First-principles data

AgKMnTe2 in I-4m2, No. 119 by GGA-PBEsol => energy of formation -0.43 eV/atom
Zr3Pt2Si4 in C2/m by PET-OMat-S (machine-learned potential) => energy of formation -0.95 eV/atom
WMn2Zn in P4/mmm, No. 123 by GGA-PBEsol => energy of formation 0.07 eV/atom
NiGeOS in P4/nmm by rev-vdW-DF2 => energy of formation -0.63 eV/atom
CsMnVF6 in P312, No. 149 by GGA-PBEsol => energy of formation -2.62 eV/atom
Ir2Co in C2/m, No. 12 by PET-OMat-S (machine-learned potential) => energy of formation 0.02 eV/atom
NbV3CN3 in P3m1, No. 156 by r²SCAN => energy of formation -1.02 eV/atom
CdAlF5 in Immm, No. 71 by TM (remark: doubtful: it includes the strain energy of another functional's geometry) => energy of formation -3.03 eV/atom
SrPb5Te6 in C2/m by GGA-PBEsol => energy of formation -0.59 eV/atom
lanthanum trihydride (LaH3) in P6_3/mmc, No. 194 by GGA-PBEsol => energy of formation -0.63 eV/atom
ScInSeTe2 in R-3m, No. 166 by PET-OMat-S (machine-learned potential) (remark: doubtful: it includes the strain energy of another functional's geometry) => energy of formation -0.80 eV/atom
NiAgSn6 in P-3, No. 147 by r²SCAN => energy of formation 0.13 eV/atom
K2Mg2SbBi in I-4m2, No. 119 by optPBE-vdW (remark: doubtful: it includes the strain energy of another functional's geometry) => energy of formation -0.59 eV/atom
SnGeSSe3 in P2_1/m, No. 11 by LDA (remark: doubtful: it includes the strain energy of another functional's geometry) => energy of formation -0.27 eV/atom
CsMnF6 in R-3m, No. 166 by GGA-PBEsol => energy of formation -2.35 eV/atom
MnFe2Pd2Ni7 in Pmm2, No. 25 by MACE-MPA-0 (machine-learned potential) => energy of formation -0.08 eV/atom
CaMgNi4 in F-43m, No. 216 by r2SCAN-L => energy of formation -0.18 eV/atom
NaBa3Ta2O9 in P-3m1, No. 164 by MACE-MPA-0 (machine-learned potential) => energy of formation -2.93 eV/atom
Mn6Bi2P in P-62m by GGA-PBEsol (remark: doubtful: it relaxed to a cell whose proportions differ from the given one's by over 8%) => energy of formation 0.12 eV/atom
Hf3Zr3CoSb2 in P-62m by LDA => energy of formation -0.64 eV/atom
TaNbIr in Fmmm by r2SCAN-L (remark: doubtful: it includes the strain energy of another functional's geometry) => energy of formation -0.40 eV/atom
SnZrTi2O8 in P422, No. 89 by GGA-PBEsol => energy of formation -2.82 eV/atom
TiTa3CN3 in P3m1 by MACE-MPA-0 (machine-learned potential) => energy of formation -1.03 eV/atom
BaVH6 in R-3 by LDA (remark: doubtful: it includes the strain energy of another functional's geometry) => energy of formation -0.10 eV/atom